Calculated properties

We ran LAK on CaSnO2S (space group P4mm) and found that its volume per atom is 17 A^3/atom.
When RbBaSrO$_6$I (space group R3, no. 146) (at the lattice parameters of CsBaSrO$_6$I) is calculated with CAM-B3LYP, the theoretical min. direct gap is 6.989 eV.
When TiNbGaC (space group P63mc) is calculated with DFT-PBEsol, the lowest zone-centre optic mode frequency (negative when imaginary) is 87.28 cm-1, the basal-plane resistivity due to electron-phonon scattering at 300 K is 21.83 micro-ohm cm, the phonon resistivity ρ$_{ph}$ parallel to c at T = 300 K is 19.24 micro-ohm cm, the e-ph coupling constant is 0.213 and the 300 K electron mean free path is 11.21 nm.
When Ag2PbSiS2Se2 (space group C2) is calculated with DFT-PBEsol, the speed of sound (shear waves, polycrystal) is 1.474 km s⁻¹ and the θ$_D$^el is 174.3 K.